Calculated properties

Calculations on BaMn2TiSi2O10 (P21/m) with r2SCAN+U yield a hole mass (along b) of 2.2 m_e and a hole mass (along a) of 14 m_e.
Calculations on C10H4ClMnO4S (P-1) with r2SCAN+rVV10 yield a hole mass (at 3° from [10−1]) of 2.3 m_e and a hole mass (at 5° from [101]) of 22 m_e.